We ran r2SCAN on HSE06 geometries on Ir on Hf's site in monoclinic HfO2 (P21/c) (charge +2, spin 3/2, about C1 symmetry, nucleus: Hf with 7 O at 2.03 to 2.23 Å, 3.21 Å from the atom with the most spin) (remark: hardly checked against measurements for such a metal; the ground state is unsure; the isotropic part lacks core polarization) and found that its isotropic hyperfine coupling constant of ¹⁷⁷Hf is 6.33 MHz and its dipolar ¹⁷⁷Hf hyperfine coupling constant T (A∥ = a_iso + 2T) is 0.90 MHz.